Q: What does PET-OMAD-S (machine-learned potential) give for InAl2NAs2 in Immm?
A: The polycrystalline shear modulus in the Voigt-Reuss-Hill approximation is 36.20 GPa, the E_Hill is 96.80 GPa, the Poisson's ratio from the Hill-averaged bulk and shear moduli is 0.337, the speed of sound (longitudinal, polycrystalline) is 5.033 km/s, the speed of sound (shear waves, polycrystal) is 2.495 km/s and the Debye temperature from elastic wave velocities is 332.0 K.

Q: What does GGA-PBEsol give for Cs3Ag2I in P4/mmm?
A: The polycrystalline shear modulus in the Voigt-Reuss-Hill approximation is 6.63 GPa, the E_Hill is 16.37 GPa, the C11 is 18.57 GPa, the C12 is 6.67 GPa and the C13 is 6.84 GPa.

Q: What does PET-OMat-S (machine-learned potential) give for Ti4AsSiN2 in P-6m2?
A: The polycrystalline shear modulus in the Voigt-Reuss-Hill approximation is 80.98 GPa, the E_Hill is 209.9 GPa, the C11 is 234.3 GPa, the C12 is 108.2 GPa, the C13 is 150.7 GPa and the C33 is 285.1 GPa.

Q: What does PET-OMat-S (machine-learned potential) give for Ni4In5Sn3 in P-43m?
A: The polycrystalline shear modulus in the Voigt-Reuss-Hill approximation is 35.42 GPa, the E_Hill is 92.37 GPa, the C11 is 131.4 GPa, the C12 is 52.15 GPa, the C44 is 32.86 GPa and the frequency of the highest optical mode at Γ in the computed cell is 184.7 cm-1.

Task: estimate the PET-OMat-S (machine-learned potential) result for ZrPd6In in P4/mmm.
Answer: polycrystalline shear modulus in the Voigt-Reuss-Hill approximation 62.03 GPa, E_Hill 163.6 GPa, C11 211.5 GPa, C12 117.2 GPa, C13 125.1 GPa and C33 197.2 GPa

Task: estimate the MACE-MPA-0 (machine-learned potential) result for ordered Sc0.2Al0.4Ga0.4N in R3m.
Answer: polycrystalline shear modulus in the Voigt-Reuss-Hill approximation 43.70 GPa, E_Hill 119.8 GPa, C11 299.2 GPa, C12 111.8 GPa, C13 74.33 GPa and C33 282.1 GPa

Q: What does GGA-PBEsol give for CdPbTe2 in R-3m?
A: The polycrystalline shear modulus in the Voigt-Reuss-Hill approximation is 19.94 GPa, the E_Hill is 52.78 GPa, the C11 is 75.07 GPa, the C12 is 35.37 GPa, the C13 is 39.87 GPa and the C33 is 68.37 GPa.

Q: What does PET-OMat-S (machine-learned potential) give for CuHg2GaSe3S in Cm?
A: The polycrystalline shear modulus in the Voigt-Reuss-Hill approximation is 19.96 GPa, the E_Hill is 53.03 GPa, the frequency of the highest optical mode at Γ in the computed cell is 281.5 cm-1, the Poisson's ratio from the Hill-averaged bulk and shear moduli is 0.328, the speed of sound (longitudinal, polycrystalline) is 3.454 km/s and the speed of sound (shear waves, polycrystal) is 1.746 km/s.